Calculated properties

formula & method & E − E$_{start}$ [eV] \\
\hline
Si: silicon with 2 Cu and 1 Si added, structure a09a29 & PBEsol & 1.05 \\